1. cubic ZnCd2 (Fm-3m): HSE06 (remark: without LO-TO splitting) highest Γ-point phonon frequency 144 cm-1
2. tetragonal ordered CdS0.6Te0.4 (I-4m2), -2.25% [001] uniaxial strain, lateral dimensions fixed: PET-OMAD-S+D3(BJ) (machine-learned potential) (remark: without LO-TO splitting) highest Γ-point phonon frequency 299 cm-1
3. gamma-caesium tin bromide: r2SCAN (remark: without LO-TO splitting) highest Γ-point phonon frequency 189 cm-1
4. monoclinic Lu2ZrO5 (C2/c): SevenNet-l3i5 (machine-learned potential) (remark: without LO-TO splitting) highest Γ-point phonon frequency 676 cm-1
5. rhombohedral SrPbSe2 (R-3m): PBEsol (remark: without LO-TO splitting) highest Γ-point phonon frequency 146 cm-1
6. tetragonal MgLuNO (P4/mmm): LDA (remark: without LO-TO splitting) highest Γ-point phonon frequency 537 cm-1
7. B2PAs (P-4m2), -1.5% biaxial strain in the (100) plane: HSE06 (remark: without LO-TO splitting) highest Γ-point phonon frequency 815 cm-1
8. orthorhombic AlB3P2Sb2 (Cmm2), at p = 12 GPa: HSE06 (remark: without LO-TO splitting) highest Γ-point phonon frequency 708 cm-1